Simulation summary

Compound  Space group  Functional  Result
B1 CdS  -  HSE06  highest zone-centre vibration of the computed cell 252.6 cm⁻¹
NaK3Br4  Cmmm  MACE-MPA-0 (machine-learned potential)  bulk modulus 16 GPa